HfGe in Cmcm, spin-orbit: if heavy | derived from Eliashberg theory (on r2SCAN's linear response, with PBEsol's spin-orbit correction) | J$_{d}$ (clean limit): 0.00 MA/cm²
ordered Hf$_{0.25}$Ti$_{0.75}$N in Pm-3m, spin-orbit: if heavy | derived from Eliashberg theory (on r2SCAN's linear response, with PBEsol's spin-orbit correction) | J$_{d}$ (clean limit): 217 MA/cm²
Nb$_{3}$W in Pmma | derived from Eliashberg theory (on r2SCAN's linear response, with PBEsol's spin-orbit correction) | J$_{d}$ (clean limit): 130 MA/cm²
full-Heusler ScNi$_{2}$Sn | derived from Eliashberg theory (on r2SCAN's linear response, with PBEsol's spin-orbit correction) | J$_{d}$ (clean limit): 6 MA/cm²
BaWRe2N6 in Amm2, spin-orbit: if heavy | derived from Eliashberg theory (on r2SCAN's linear response, with PBEsol's spin-orbit correction) | J$_{d}$ (clean limit): 33 MA/cm²
LuScNi$_{4}$B$_{4}$C$_{2}$ in P4/mmm, spin-orbit: if heavy | derived from Eliashberg theory (on r2SCAN's linear response, with PBEsol's spin-orbit correction) | J$_{d}$ (clean limit): 227 MA/cm²
HfZrSb in Pnma | derived from Eliashberg theory (on r2SCAN's linear response, with PBEsol's spin-orbit correction) | J$_{d}$ (clean limit): 3 MA/cm²
VWTc$_{2}$ in Fm-3m, spin-orbit: if heavy | derived from Eliashberg theory (on r2SCAN's linear response, with PBEsol's spin-orbit correction) | J$_{d}$ (clean limit): 120 MA/cm²